DFT results

Within r²SCAN, In2Zn9Sr3 (Immm, No. 71) is found to have a ρλ along the worst axis of 18.2 ×10⁻¹⁶ Ω m².
CeEuNi2Sn4 (Amm2) was studied in r²SCAN, where its ρλ along the worst axis equals 29.7 ×10⁻¹⁶ Ω m².
Within r²SCAN, Pt3Co4 (I4/mmm, No. 139) is found to have a ρλ along the worst axis of 13.1 ×10⁻¹⁶ Ω m² and a degree of spin polarization of the current of 36 %.
Within r²SCAN, CoHf (Cmcm, No. 63) is found to have a ρλ along the worst axis of 146 ×10⁻¹⁶ Ω m².
Within r²SCAN, Mo3NbTa4 (Pmmm, No. 47) is found to have a ρλ along the worst axis of 8.95 ×10⁻¹⁶ Ω m².
Within r²SCAN, Fe4ZnN (C2/c) is found to have a ρλ along the worst axis of 24.5 ×10⁻¹⁶ Ω m² and a degree of spin polarization of the current of 16 %.
Sc5Y2 (C2/m, No. 12) was studied in r²SCAN, where its ρλ along the worst axis equals 45.1 ×10⁻¹⁶ Ω m².
Sn3Ca5H (I4/mcm, No. 140) was studied in r²SCAN, where its ρλ along the worst axis equals 60.6 ×10⁻¹⁶ Ω m² and its degree of spin polarization of the current equals -39 %.
AlScY (Cmcm, No. 63) was studied in r²SCAN, where its ρλ along the worst axis equals 37.6 ×10⁻¹⁶ Ω m².
Within r2SCAN+rVV10, PdRa4 (P2/m, No. 10) is found to have a ρλ along the worst axis of 62.4 ×10⁻¹⁶ Ω m².
Pd6AuSb (P4/mmm) was studied in r²SCAN, where its ρλ along the worst axis equals 11.7 ×10⁻¹⁶ Ω m².
Within r²SCAN, RuNi3La4 (Pmm2, No. 25) is found to have a ρλ along the worst axis of 35.2 ×10⁻¹⁶ Ω m².
BaLi2Si (Pmmn, No. 59) was studied in r²SCAN, where its ρλ along the worst axis equals 298 ×10⁻¹⁶ Ω m².
Within r²SCAN, RhInGa3 (P1) is found to have a ρλ along the worst axis of 37.2 ×10⁻¹⁶ Ω m².
Within r²SCAN, Cu6Pd3Ni (P21/m, No. 11) is found to have a ρλ along the worst axis of 16.0 ×10⁻¹⁶ Ω m².
SnAu6Mg5 (Cmmm, No. 65) was studied in r²SCAN, where its ρλ along the worst axis equals 16.7 ×10⁻¹⁶ Ω m².